Calculated properties

Compound & Case & Method & Remark & Energy of mixing from WS2 and WSe2 as such sheets [meV/atom] \\
\hline
W3Se4S2 & isolated sheet & Stillinger-Weber (force field) & doubtful: the cell and its end members may not have kept one structure & 8.211 \\
W3Se5S & sheet & SevenNet-0 (machine-learned potential) & doubtful: the cell and its end members may not have kept one structure & 1.871 \\